| Compound | Symmetry | Case | Functional | Remark | Result |
|---|---|---|---|---|---|
| monoclinic HfO2 | - | Sc dopant on a Hf site paired with a S dopant on an O site (Sc_Hf–S_O), charge 0, spin 1/2, on the O site with 3 Hf at a mean 2.08 Å, about C1 symmetry, nucleus: O with 3 Hf at 2.07 to 2.13 Å, 2.62 Å from the atom with the most spin | DD-PBE0 on HSE06 geometries | this charge is never the stable one | isotropic ¹⁷O hyperfine coupling a -5.01 MHz; axial ¹⁷O hyperfine coupling b (A∥ = a + 2b) -3.93 MHz; quadrupole coupling eQVzz/h of ¹⁷O -1.34 MHz; net spin on the atom (in its Voronoi cell) 0.023 electrons |
| bare Ni(111) substrate | - | ordered monolayer of the thiol C8H18S (R-SH → RS* + ½ H2, R = octyl), 3.85 molecules/nm², 1 per cell | r2SCAN+rVV10 on rev-vdW-DF2 geometries | this kind of calculation missed its lab check; such changes were mostly too negative | change in work function on coating -1.28 eV |
| β-Si3N4 | P63/m | vacancy of Si next to interstitial H, net spin 0 μB at charge -1 and 1 μB at charge -2, in a metastable form at charge -1 | HISS | one charge is never the lowest (negative U); such values missed their lab check | relaxation energy (charge -1, from the geometry of charge -2) 0.99 eV; Huang Rhys factor (charge -1, from the geometry of charge -2) 13; effective phonon energy (charge -1, along the -1/-2 configuration coordinate) 67 meV; relaxation energy (charge -2, from the geometry of charge -1) 1.04 eV; Huang Rhys factor (charge -2, from the geometry of charge -1) 14; effective phonon energy (charge -2, along the -1/-2 configuration coordinate) 69 meV |
| HfC | Fm-3m | B bound to the Hf vacancy, B in a 4C shell, host C pushed off the lattice, vacancy formation included, α-rhombohedral B and pure Hf as reservoirs | r²SCAN | not checked against measurements | solution energy (without zero-point energy) 7.20 eV |
| amorphous In-Ga-Zn oxide (In:Ga:Zn = 3:1:1) | - | O atom (bonded to 1 In and 2 Ga at 1.85 to 2.16 Å), defect-free, quenched sample 8 | HSE06 on r2SCAN geometries | such values missed their lab check; a learned potential made the glass | quadrupole coupling C_Q of ¹⁷O 6.57 MHz |
| amorphous Ru36W54C10 | - | melt-quenched | r2SCAN on PBEsol geometries | a learned potential made the glass | density of states at the Fermi level 0.66 states/(eV atom) |
| Si0.5Ge0.5(100)(2×1) with two Cl per dimer (one on each atom) | - | etch step (*Ge)2GeCl2 + HCl(g) → (*Ge)GeCl3 + *GeH (HCl breaking the Ge-Ge back bond; once the site has reacted with 1 HCl), scission of the 2.46 Å bond at the Ge center initially coordinated by Cl (2.17 Å), Cl (2.18 Å), Ge (2.45 Å) and Ge (2.46 Å), 1.22 nm² cell | r2SCAN+rVV10 | includes the strain of a crowded layer; its k-points omit Γ, so the gap may be too wide; one random arrangement of the alloy | highest occupied level of the slab (before the step, relative to vacuum) -6.32 eV; lowest unoccupied level of the slab (before the step, relative to vacuum) -4.81 eV |
| F on N's site with added H near the interface of Al2O3 on GaN(0001) | - | 6.2 Å into the GaN from interface 1, the Ga face, (0001), of GaN against Al2O3 | HISS | one site in one model; not checked against measurements | binding energy (positive if bound) relative to a free H atom (charge +1 before and after) 2.74 eV; binding energy (positive if bound) relative to a free H atom (Fermi level at the VBM of GaN) 2.81 eV; binding energy (positive if bound) relative to a free H atom (Fermi level at mid-gap of GaN) 1.45 eV; binding energy (positive if bound) relative to a free H atom (Fermi level at the CBM of GaN) 1.53 eV |
| bare Ru(0001) | - | band of the skeletal bend at CH bonded to two C and N (mixed with the skeletal bend at N bonded to two C and Ru; rock of CH3 bonded to C; the 3rd highest in wavenumber of 3 such; one mode per cell) at the reacting site after the step SiH3(NiPr2) → SiH3* + NiPr2*, 1.0 nm² cell | PBEsol | not checked against measurements; the product may have lower forms | infrared intensity (per cell, field normal to the surface) 0.0 km/mol |
| clean (010)-oriented NiSi surface (Pnma convention, b shorter than a and c) | - | surface Si atom (bonded to 4 Ni and Si, and to N of the adsorbate; level with the adsorbate-free surface's top heavy atom) beside intact adsorbed MeNH2, surface concentration Γ = 0.89 nm⁻² | r2SCAN ΔSCF on r2SCAN+rVV10 geometries | its lab check passed, but had no case like this; the thin slab distorts; the surface is metastable, as it has a lower form | core-level Si 2p3/2 binding energy (from the Fermi level, calibrated to one measured line) 99.83 eV; core-level Si 2p3/2 binding-energy shift (relative to the substrate's own line) 0.27 eV; initial-state part of the Si 2p3/2 shift (relative to the substrate's own line) 0.16 eV; final-state (screening) part of the Si 2p3/2 shift (relative to the substrate's own line) 0.11 eV |
| sublimation 1/2 Ti2(dmae)4(C2H4O2)2(s) → TiC10H24N2O4(g) (C2H4O2 has SMILES [O-]CC[O-]) | - | molecular crystal in the P-1 structure, primitive cell of 1 formula unit | r2SCAN+rVV10//rev-vdW-DF2 | the same calculation in rev-vdW-DF2 missed its lab check on differences between like compounds | static sublimation energy (no vibrations) 148.1 kJ/mol; sublimation enthalpy at 298 K 144.3 kJ/mol |
| interstitial B in an amorphous HfO2/amorphous SiO2 stack between TiN(001) electrodes with 1.7 extra O per nm² | - | 1.5 Å from the electrode's outer plane at interface 1 (with the amorphous HfO2), 8.6×10¹³ per cm² | LAK | one site in one model; includes a wider rearrangement of the stack; only its sign was checked against measurements | shift of the electron barrier (positive if the effective work function rises) -0.47 eV |